DFT results

Compound  Case  Functional  Closest C-Cu approach [Å]  C solute Bader net charge [e]  Grain boundary expansion relative to the clean boundary, measured along the boundary normal [Å]
C at the Σ19 (331)[11̄0] symmetric tilt grain boundary in fcc Cu  interstitial segregant, 0.9 atoms/nm² of boundary  DFT (r2SCAN)  2.04  -1.03  0.04